Computed values

orthorhombic Sr2CuS2O [Immm, no. 71]
functional: vdW-DF-C09
remark: doubtful: the cell and its end members may not have kept one structure
energy of mixing from Sr2CuO3 and Sr2CuS3 in the Immm structure: 50.88 meV/atom